- orthorhombic Cu8SiSe6, Ni on the Cu site, 4b (0.19, 0.0, 0.21): DD-RSH-CAM (remark: By its imaginary polar vibration the perfect crystal would distort at 0 K, and these numbers are for the undistorted form) donor level (+/0) above Ev 0.85 eV, donor ionization energy (+/0) 0.72 eV
- Ni2AuSe4 (P-1): r²SCAN Au quadrupolar coupling constant CQ (absolute value) 370 MHz, Au NQR frequency ν_NQR (highest line) 188 MHz
- GaAlO3 (R32), Mg on Ga's site, in the growth that favours it most: r²SCAN with HSE06 band edges (remark: further charges may be stable) defect formation enthalpy with the Fermi energy at midgap 0.37 eV
- monoclinic BaCu2F7 (C2/c, no. 15): HSE calculated E_gap 0.64 eV
- monoclinic Os2OF8 (C2/m, no. 12): r²SCAN+rVV10 zz component of the Os electric-field-gradient tensor in its principal axis system -27.8 ×10²¹ V/m², ηQ(Os) 0.49, Os quadrupolar coupling constant CQ (absolute value) 578 MHz, Os NQR frequency ν_NQR (highest line) 300 MHz
- amorphous Si40N40O20, F on the N site, arithmetic mean over sites: HSE (remark: this method failed its lab check in oxides; a learned potential made the glass; only 2 of 6 sites gave a value) effective on-site correlation energy U at charge +1 -1.21 eV, effective on-site correlation energy U at charge 0 3.08 eV
- orthorhombic Mg6RhIr (Pmm2, no. 25): r²SCAN ηQ(Rh) 0.49, zz component of the Ir electric-field-gradient tensor in its principal axis system -3.59 ×10²¹ V/m², ηQ(Ir) 0.59, Ir quadrupolar coupling constant CQ (absolute value) 70.9 MHz, Ir NQR frequency ν_NQR (highest line) 37.4 MHz
- tetragonal Ti3CoIr2 (P4/mmm, no. 123): r²SCAN+SOC magnetocrystalline anisotropy energy per unit volume -0.35 MJ/m³, MCA energy -0.19 meV per magnetic atom
- tavorite iron(III) sulfate fluoride (C2/c, no. 15): r²SCAN+U rms displacement of Fe along the a axis at 298 K 0.072 Å, rms displacement of Fe along the b axis at 298 K 0.089 Å, Fe c-axis RMS displacement at 298 K 0.072 Å, rms displacement of S along the a axis at 298 K 0.070 Å, rms displacement of S along the b axis at 298 K 0.075 Å, S c-axis RMS displacement at 298 K 0.071 Å
- SrMg2VF8 (Cmmm): r²SCAN+SOC magnetocrystalline anisotropy energy per unit volume 0.021 MJ/m³, MCA energy 0.021 meV per magnetic atom
- Ba5Sn2Sb (I4/mcm): r²SCAN average volume per atom 43.1 Å3/atom
- CsRb2IrCl6 (Pmmn), 193Ir Mössbauer spectrum: r²SCAN+rVV10 quadrupolar splitting for Ir 0.11 mm/s, zz component of the Ir electric-field-gradient tensor in its principal axis system 0.73 ×10²¹ V/m², ηQ(Ir) 0.03
- PbI2/ZrNBr van der Waals heterostructure: r²SCAN+rVV10 interface dipole (ID) 0.014 eV
- hexagonal ScPt2Ge (P63/mmc, no. 194): r²SCAN zz component of the Pt electric-field-gradient tensor in its principal axis system -16.3 ×10²¹ V/m², ηQ(Pt) 0.00
- monoclinic hexaindium heptasulfide (P21/m, no. 11), positive charge carriers (holes): HSE06+SOC thermopower at 300 K for a doping level of 1e+21 cm⁻³ 15 uV/K
- P41212 TeO2(110) on P-3m1 ZrSe2(0001): r²SCAN+rVV10 with HSE06 band edges valence band offset (film relative to the substrate) -0.15 eV, conduction band offset (film relative to the substrate) 3.13 eV